Simulation summary

Calculations on C18H16S2 in P21/c (external pressure of 4.5 GPa) with PBEsol+D3 (remark: doubtful) yield a harmonic average of the effective mass of holes over crystal directions of 2.497 mₑ. Calculations on SbGaF6 in R-3 with r²SCAN+D3(BJ) (remark: doubtful) yield a harmonic average of the effective mass of holes over crystal directions of 2.659 mₑ.